Calculated properties

GdMnGe2O7 in Cmme, No. 67 | r²SCAN+U | formation energy -2.43 eV per atom
TiVSe4 in P2/m | DFT-r2SCAN | density 5.14 g/cm³ | energy above competing phases 14 meV/atom | cohesive energy 4.31 eV/atom | states at Fermi level 0.25 per eV per atom
Ba2Cu4Zr3S10 in C2/m, No. 12 | r²SCAN+rVV10 | volume 21.9 Å³ per atom
Au3InCl6 in R-3, No. 148 | HSEsol | formation energy -0.64 eV per atom
TcBr4 in P2/c, No. 13 | r²SCAN+rVV10 | calculated band gap 1.34 eV
YbH2 in Pnma, No. 62 | DFT-PBE | calculated least direct gap 0.33 eV
Gd3LuAs4 in Pm-3m | DFT-r2SCAN | largest atomic moment 7.03 μB | magnetisation 0.00 T | size of the spin polarisation at Fermi level 0.0 % | lead of parallel spins over the best other order -4 meV per magnetic atom
LiPbAcO4 in P4/nmm, No. 129 | DFT-r2SCAN | volume 15.1 Å³ per atom
K2OsBr4F2 in I4/mmm, No. 139 | r²SCAN+rVV10 | largest atomic moment 0.95 μB | magnetisation 0.00 T | lead of parallel spins over the best other order -6 meV per magnetic atom
KBa4BiP2 in Cmcm, No. 63 | r²SCAN+rVV10 | formation energy -1.04 eV per atom
TiFe4B8 in Immm, No. 71 | DFT-r2SCAN | largest atomic moment 2.66 μB | magnetisation 0.00 T | size of the spin polarisation at Fermi level 0.0 % | lead of parallel spins over the best other order -28 meV per magnetic atom
ScPt2Zn in Fm-3m, No. 225 | DFT-PBE | magnetic moment 0.00 μB per atom